DFT results

Sr6MgRu2O12 (C2/m), T/K = 300
functional: r2SCAN
phonon frequency at 50% of cumulative κ_lat (grain size 100 nm): 70 1/cm
phonon frequency at 90% of cumulative κ_lat (grain size 100 nm): 379 1/cm

Cd2SnGeP4 (I-4), T/K = 300
functional: r2SCAN
median mean free path of heat-carrying phonons: 330 nm
median heat-carrier speed: 2.4 km s⁻¹
median τph (heat carriers): 120 ps